Simulation summary

crystal & symmetry & method & remark & result \\
\hline
ZrCu3S4 & P-43m & LDA & doubtful: the average over energy may be far from the value at the Fermi level itself, and can even change the other way & D(E) averaged from about 0.2 eV below to about 0.2 eV above EF 0.913 states/eV per atom \\
BaSrLaNbO6 & Cm & PBEsol & - & maximum zone-centre phonon frequency ω_max of the modelled cell 748.1 1/cm \\
In3Al2As2Sb3 & Imm2 & PBEsol & - & ΔHf -0.13 eV atom⁻¹ \\
Cr5S4 & I4/m & PET-OMat-S (machine-learned potential) & not the ground state; without LO-TO splitting & highest phonon wavenumber at q = 0 (without LO–TO splitting) 405 1/cm \\